Simulation summary

Q: What does harmonic transition-state theory on r2SCAN+rVV10//rev-vdW-DF2 give for the reaction SiOC(CH3)(CHC(CH3)(O))* → acac* + Si* on Rh(100) (acac: acetylacetonate) (remark: the same calculation in rev-vdW-DF2 missed its lab check on barriers; the barrier may be too low, as DFT didn't follow the whole path)?
A: The log10 of the forward rate constant in s⁻¹ (200 °C) is 6.9, the log10 of the forward rate constant in s⁻¹ (300 °C) is 7.9, the log10 of the forward rate constant in s⁻¹ (400 °C) is 8.7 and the log10 of the backward rate constant in s⁻¹ (300 °C, per site at unit coverages) is 5.7.

Task: estimate the harmonic transition-state theory on RPBE//rev-vdW-DF2 result for the reaction Ru(cyclo[CH2CHCHCHCHCH])(PhEt)* → Ru(PhEt)* + cyclo[CH2CHCHCHCHCH]* on Ru(10-11) (PhEt: ethylbenzene) (remark: an adsorbate's ring lies on the surface, and has nearly left its metal; the saddle is mainly another motion than the bond's breaking).
Answer: log10 of the forward rate constant in s⁻¹ (200 °C) 9.4, log10 of the forward rate constant in s⁻¹ (300 °C) 10.0 and log10 of the forward rate constant in s⁻¹ (400 °C) 10.5

Task: estimate the harmonic transition-state theory on optB88-vdW//rev-vdW-DF2 result for the reaction CO* → C* + O* on Ir(100) (remark: the same calculation in rev-vdW-DF2 missed its lab check on barriers).
Answer: log10 of the forward rate constant in s⁻¹ (200 °C) -10.7, log10 of the forward rate constant in s⁻¹ (300 °C) -6.8, log10 of the forward rate constant in s⁻¹ (400 °C) -4.0, log10 of the backward rate constant in s⁻¹ (300 °C, per site at unit coverages) 0.9 and log10 of the reaction probability per collision from the gas (300 °C) -3.6

Q: What does harmonic transition-state theory on r2SCAN+rVV10//rev-vdW-DF2 give for Mo(CH2CHCH2)4* dissociation into Mo(CH2CHCH2)3* and CH2CHCH2* on Mo(110) with 9.1 preadsorbed NH per nm² (in-plane cell area 1.75 nm²) (remark: the same calculation in rev-vdW-DF2 missed its lab check on clean surfaces' barriers; the layer rearranges into a higher form than its reference, and a lower one may exist; the layer has a lower arrangement that the search missed; may be too fast, as any rise to the separated fragments isn't counted)?
A: The log10 of the forward rate constant in s⁻¹ (200 °C) is 7.6, the log10 of the forward rate constant in s⁻¹ (300 °C) is 8.7 and the log10 of the forward rate constant in s⁻¹ (400 °C) is 9.4.